Calculated properties

YMgCo2Ge2 [P-3m1] / r2SCAN meta-GGA / g(E_F) 0.49 per eV per atom
V5SiB2 [I4/mcm] / r2SCAN meta-GGA / reflectivity for light of wavelength 450 nm 51 % / reflectivity for light of wavelength 550 nm 50 % / reflectivity for light of wavelength 633 nm 54 % / reflectivity for light of wavelength 650 nm 54 %
Ba2CeRuO6 [Fm-3m] / r2SCAN meta-GGA / EFG V_zz (Ba) -1.78 ×10²¹ V/m² / η_Q(Ba) 0.00 / magnitude of e²qQ/h at the Ba site 10.2 MHz / Ba NQR frequency ν_NQR (highest line) 5.09 MHz / EFG V_zz (Ru) -15.0 ×10²¹ V/m² / η_Q(Ru) 0.00
BaLa2IrO6(O2) [P2/m] / r2SCAN + SOC / magnetocrystalline anisotropy energy per unit volume 3.58 MJ/m³ / magneto-crystalline anisotropy energy E_MCA 3.7 meV per magnetic atom
LaMg4Pt2 [P42/mnm] / r2SCAN meta-GGA / resistivity–mean free path product along the worst axis 18.8 ×10⁻¹⁶ Ω m²
ordered Ga0.5Al0.5Br2 [Pnna] / r2SCAN+rVV10 / EFG V_zz (Ga) 0.84 ×10²¹ V/m² / η_Q(Ga) 0.15 / magnitude of e²qQ/h at the Ga site 3.47 MHz / Ga NQR frequency ν_NQR (highest line) 1.74 MHz / EFG V_zz (Al) -0.54 ×10²¹ V/m² / η_Q(Al) 0.26
CuPuH2Cl8 [P-1] / r2SCAN+rVV10 / minimum hydrogen–chlorine bond distance d_min 1.30 Å / minimum copper–chlorine bond distance d_min 2.30 Å / minimum plutonium–chlorine bond distance d_min 2.55 Å
Tb3Rh3Ga8 [Immm] / r2SCAN meta-GGA / rigidity modulus 55.9 GPa / modulus of elasticity 142 GPa / ν 0.27 / crystal density 8.93 g/cc / bulk modulus under hydrostatic loading 105 GPa / A^U 0.21